Calculated properties

TiGeSi2O8 (Pm) | rigid-ion Morse (force field) (remark: without LO-TO splitting) | top zone-centre optical mode: 979 cm-1
C3H6CrN2O6 (P2_1/m), at 1 GPa | rVV10 (remark: without LO-TO splitting) | top zone-centre optical mode: 3477 cm-1
Li2RhGa (F-43m), biaxial ε∥ = +1.2%, (001) plane | MACE-MPA-0 (machine-learned potential) (remark: without LO-TO splitting) | top zone-centre optical mode: 413 cm-1
B3P2As (Pmm2) | PET-OMat-S (machine-learned potential) (remark: without LO-TO splitting) | top zone-centre optical mode: 778 cm-1